DFT results

* ZrSb2 in P4/nmm, (001) surface: r2SCAN meta-GGA E_surf 0.79 J m⁻²
* Li3Ta8Ir8Al3Sn5 in Pmm2, (010) surface: r2SCAN meta-GGA E_surf 2.49 J m⁻²
* (10-1) monoclinic double perovskite Sr2SmNbO6 surface: r2SCAN meta-GGA E_surf 1.06 J m⁻²
* (130) orthorhombic CrB surface: r2SCAN meta-GGA E_surf 3.23 J m⁻²